DFT results

LAK on r2SCAN geometries predicts that an O atom (bonded to 1 Ga and 3 Zn; 3.88 Å from the defect) at an O vacancy holding two H (charge +2; as one H on metal and a hydroxyl; the missing O was bonded to 2 Ga and 1 Zn; nearest metals Ga at 1.9 Å, Ga at 1.9 Å, Ga at 2.9 Å, Zn at 3.0 Å and Zn at 3.3 Å) in amorphous Ga-Zn mixed oxide with a molar Ga-to-Zn ratio of 1:2 (remark: such values missed their lab check; a learned potential made the glass) has a quadrupole coupling C_Q of ¹⁷O of 2.04 MHz.

r2SCAN+rVV10 predicts that the band of the symmetric Ru-C stretch of CH2 bonded to C and Ru (one mode per cell) at the reacting site after the step Ru(dmbd)(CO)3 → Ru(dmbd)(CO)2* + CO* (dmbd = 2,3-dimethylbutadiene) on Mo(110) (clean) (supercell cross-section 1.1 nm²) (remark: the product may have lower forms) has a mean length of the stretching bonds of 2.182 Å, a Cartesian force constant between the bond's two atoms (along the bond) of 5.0 eV/Å² and a share of the named motion in the band of 26 %.

ωB97X-D3(BJ) gives the gas-phase abstraction Cu(P(CH3)3)(acac) + CH3 → Cu(CH3C(O)CHC(CH2)O)(P(CH3)3) + CH4 (acac: acetylacetonate) a reaction entropy at 298 K and 1 bar of -7.0 J/(mol K) and a zero-point contribution to the reaction enthalpy of 4.6 kJ/mol.

LAK on r2SCAN geometries gives the nearest metal to an H on metal at interstitial H (charge -1) in amorphous In-Ga mixed oxide with a molar In-to-Ga ratio of 1:2 (remark: such values missed their lab check; a learned potential made the glass; some sites include a lasting rearrangement of the glass; most sites probably have a lower form) a size of the quadrupole coupling C_Q of ⁷¹Ga (mean over 22 sites where that is Ga) of 20.5 MHz, a size of the quadrupole coupling C_Q of ⁷¹Ga (lowest of 22 sites where that is Ga) of 10.1 MHz, a size of the quadrupole coupling C_Q of ⁷¹Ga (highest of 22 sites where that is Ga) of 35.2 MHz, a scatter (1σ) of the size of the quadrupole coupling C_Q of ⁷¹Ga (over 22 sites where that is Ga) of 8.0 MHz, a size of the quadrupole coupling C_Q of ⁷¹Ga (mean over the 8 sites where it's bonded to 3 O and 1 H) of 24.8 MHz and a size of the quadrupole coupling C_Q of ⁷¹Ga (mean over the 12 sites where it's bonded to 4 O and 1 H) of 16.1 MHz.

r2SCAN+rVV10 gives the reaction Si-O + H2S → Si-SH + H-O of one molecule with one Si-O bond in phosphorus-doped oxide (PSG) with 1 P per 8 Si (Si₃₂P₄O₇₄ cell) (single 1.63 Å bond picked for low TS energy, attacked Si 4-fold coordinated by O, leaving O 2-fold coordinated by Si, bond angle at that O 127°) (remark: the glass is a bond-switching model) a calculated gap of the cell at Γ (before the molecule comes) of 5.94 eV, a calculated gap of the cell at Γ (with the molecule beside it, before it reacts) of 4.28 eV, a calculated gap of the cell at Γ (at the transition state) of 5.24 eV and a calculated gap of the cell at Γ (in the product) of 5.06 eV.

r2SCAN meta-GGA gives Au on In's site in bixbyite In2O3 (Ia-3) (on the In site with 6 O neighbours at a mean 2.19 Å, net spin 1 μB at charge +1 and 0 μB at charge 0, in a metastable form at charge +1) (remark: one charge is never the lowest (negative U); such barriers missed their lab check, and real ones can be far lower) a Marcus capture barrier (electron capture at charge +1) of 0.01 eV.

PBEsol ΔSCF on r2SCAN geometries predicts that Nb on Hf's site next to interstitial H in monoclinic HfO2 (P21/c) (charge 0, atom: Nb with 1 H at 1.70 Å and 7 O at 1.96 to 2.29 Å, part of the defect) (remark: such values missed their lab check, which had only other elements) has a core-level Nb 3d binding-energy shift (relative to Nb on Hf's site at charge +1) of -1.22 eV.

r2SCAN meta-GGA predicts that Ni diffusing by the vacancy mechanism in Hf (P6₃/mmc, no. 194) (substitutional on the Hf site, paired with V_Hf) has a magnetic moment of Ni (in the lowest state) of 0 μB, a relaxation volume (in the lowest state) of -17.2 Å³ and a shortest Ni-Hf distance (in the lowest state) of 2.60 Å.

PBEsol on HSE06 geometries gives the C-Sc pair (CO–ScZr) in baddeleyite (ZrO₂) (charge +1, spin 1, on the O site with 3 Zr at a mean 2.09 Å, about C1 symmetry, nucleus: C with 1 O at 1.31 Å, 1 Sc at 2.37 Å and 3 Zr at 2.37 to 2.83 Å, part of the defect and with the most spin) an isotropic ¹³C hyperfine coupling a of 47.2 MHz, an axial ¹³C hyperfine coupling b (A∥ = a + 2b) of -27.0 MHz and a net spin on the atom (in its Voronoi cell) of 1.083 electrons.

HSE06 hybrid DFT gives the F-P pair (FO–PSi) in sinoite (Si₂N₂O) (charge +1, spin 1/2, about C1 symmetry, nucleus: N with 1 P at 1.64 Å and 2 Si at 1.76 to 1.78 Å, 1.64 Å from the atom with the most spin) a principal ¹⁴N hyperfine value (smallest in size) of 6.93 MHz, a principal ¹⁴N hyperfine value (middle in size) of 7.24 MHz, a principal ¹⁴N hyperfine value (largest in size) of 30.3 MHz and a core-polarization part of the isotropic ¹⁴N hyperfine coupling of -7.46 MHz.

r2SCAN+rVV10//rev-vdW-DF2 predicts that Si-terminated hexagonal MoSi₂(101̄1) with adsorbed CCHCHC (remark: the same calculation in rev-vdW-DF2 missed its lab check) has a formation energy (against CH4(g) and H2(g)) of 5.45 eV.

r2SCAN ΔSCF on r2SCAN+rVV10 geometries gives a C atom (in C9H17HfN2; bonded to 3 H and N; C-N 1.45 Å; one of 3 alike) of reacted HfCp(NMe2)3 (split into C9H17HfN2 (on O) and C2H6N (on Sn)) on bare (110) surface of rutile SnO₂ (surface coverage 0.78 nm⁻²) (remark: its lab check passed, but had no case like this; other products may be lower) a core-level C 1s binding energy (from the vacuum level of the adsorbate-free surface, calibrated to one measured line) of 291.65 eV.

r2SCAN meta-GGA gives an O atom (neighbours Ga at 1.83 Å (which has 4 O), Ga at 1.90 Å (3 O), In at 2.22 Å (6 O); 3.27 Å from the defect) at an O vacancy holding one H (charge 0; as H on metal; the missing O was bonded to 1 In, 1 Ga and 1 Zn; nearest metals Ga at 1.8 Å, Zn at 2.2 Å, In at 2.5 Å, Zn at 3.2 Å and Ga at 3.2 Å) in amorphous indium gallium zinc oxide with an atomic ratio of In:Ga:Zn = 1:2:1 (remark: not checked against measurements; a learned potential made the glass; this form is never the stable one in HSE06) an isotropic ¹⁷O hyperfine coupling of -92.0 MHz, a principal ¹⁷O hyperfine value (smallest in size) of -81.0 MHz, a principal ¹⁷O hyperfine value (middle in size) of -82.0 MHz and a principal ¹⁷O hyperfine value (largest in size) of -113 MHz.

r2SCAN with semicore states gives an O atom (bonded to 2 In and 1 Ga at 1.78 to 2.18 Å) in amorphous indium gallium zinc oxide with an atomic ratio of In:Ga:Zn = 3:1:1 (pristine structure from quench run 5) (remark: such values missed their lab check; a learned potential made the glass) a quadrupole coupling C_Q of ¹⁷O of 4.52 MHz.

LC-ωPBE-D3(BJ)/SMD//B3LYP-D4 gives hydrolytic Si–N scission mediated by aqueous H₃PO₄ in a Si(NH₂)₃-N(SiH₃)₂ cluster representing silicon nitride (associative pathway, 3 additional explicit waters, etchant concentration 1 mol/L) (remark: this method missed its lab check) a Gibbs energy of the fourth transition state relative to the separated reactants (Si-O forms, 25 °C) of -17.2 kJ/mol, a Gibbs energy of the fourth intermediate relative to the separated reactants (adduct, 25 °C) of -56.6 kJ/mol, a Gibbs energy of the fifth intermediate relative to the separated reactants (adduct, 25 °C) of -92.7 kJ/mol, a Gibbs energy of the sixth transition state relative to the separated reactants (H transfer, 25 °C) of -58.4 kJ/mol, a Gibbs energy of the sixth intermediate relative to the separated reactants (adduct, 25 °C) of -63.6 kJ/mol and a Gibbs energy of the seventh transition state relative to the separated reactants (Si-N breaks, 25 °C) of -29.8 kJ/mol.

r2SCAN on HSE06 geometries predicts that Ge on Si's site next to Mg on Si's site in α-quartz SiO2 (P3221) (charge -1, spin 1/2, about C1 symmetry, nucleus: O with 1 Si at 1.61 Å and 1 Ge at 1.74 Å, 2.86 Å from the atom with the most spin) (remark: HSE06, which gave the structure, may spread the hole too far; in a test radical the isotropic part was over 25% off the all-electron value) has an isotropic ¹⁷O hyperfine coupling a of -1.30 MHz and an axial ¹⁷O hyperfine coupling b (A∥ = a + 2b) of -5.00 MHz.